Computed values

At the phonons alone in r2SCAN, at 300 K level, Hf2GaC (P63/mmc) shows an electron λ_mfp (300 K, r2SCAN) of 9.8 nm.
According to HSE06, Al6WO12 (R-3, rhombohedral) has a calculated minimum direct energy gap of 4.70 eV and a calculated band gap with SOC of 4.56 eV.
According to HSEsol, ZnGaAlSiAs4 (I-4, tetragonal) has a formation enthalpy of -0.40 eV atom⁻¹.
According to r2SCAN+rVV10, CsRbCdSnTe4 (I222, orthorhombic) has a magnetic moment per atom of 0.00 μB/atom.